formula & space group & case & theory & remark & result \\
\hline
L10 VRh & - & - & GGA-PBEsol & - & DOS within ~0.2 eV of EF 1.075 states/eV per atom; average Fermi velocity 4.447 10⁵ m/s \\
TiIrFeGe & I-4m2 & - & PET-OMat-S (machine-learned potential) & - & elastic stiffness constant C44 90.25 GPa; Voigt-Reuss-Hill Poisson ratio ν_VRH 0.340; polycrystalline longitudinal sound velocity 5.408 km/s; transverse wave speed cT in a polycrystalline solid 2.664 km/s; Debye temperature from elastic constants 373.1 K \\
Al3PAs2 & I-4m2 & under biaxial strain of -0.8% in the (110) plane & r²SCAN & without LO-TO splitting & highest optical phonon frequency at Γ 437 cm-1 \\
NbRh2Al3 & P4/mmm & - & GGA-PBEsol & - & DOS within ~0.4 eV of EF 0.379 states/eV per atom \\
SrPdAgGe2 & F222 & - & vdW-DF3-opt1 & - & volume 20.2 Å³/atom \\
Ti4AgC2Sb & P-6m2 & - & GGA-PBEsol & - & calculated band-gap energy 0.00 eV \\
Pt3GeSi2 & C222 & lattice fixed to that of Pt3PdSi2 & HSE & - & DOS within ~0.2 eV of EF 0.294 states/eV per atom \\
Mo3Co3Al2 & R32 & under 8 GPa & PET-OMat-S (machine-learned potential) & - & lowest Γ-point phonon frequency excluding acoustic modes (imaginary reported as negative) 56.92 cm-1 \\